First-principles data

compound  space group  case  method  conduction band minimum below the vacuum level [eV]
HfGeO4  I41/a  (001) surface, 7.8 Å film  DFT (LDA)  4.14
Cd4SSe3  Cm, no. 8  (010) surface plane, 6.5 Å film  DFT-PBE  4.13